r2SCAN ΔSCF on r2SCAN+rVV10 geometries gives a C atom (in C3H11HfO3Si; bonded to 3 H and Si; one of 3 alike) of the adsorbed product of the step Hf-O-H* + SiMe3(NMe2) → Hf-O-SiMe3* + HNMe2 (earlier: HfCl4 binds at O-H and loses Cl as HCl, then H2O replaces the grafted group's Cl with OH, releasing HCl (three times)) on SiO₂(101) (α-cristobalite, single SiOH: 4.9 nm⁻²) (θ = 0.61 nm⁻²) (remark: not checked against measurements; the product may have lower forms) a C 1s core-level shift (CLS) from the C site with 3 H and one Si as nearest neighbors in an isolated DMATMS molecule of -0.03 eV, a C 1s core-electron binding-energy shift excluding final-state relaxation, relative to C coordinated by 3 H and Si in gas-phase SiMe₃(NMe₂) of 0.42 eV and a C 1s final-state shift relative to C bonded to 3 H and Si in gas-phase DMATMS of -0.45 eV.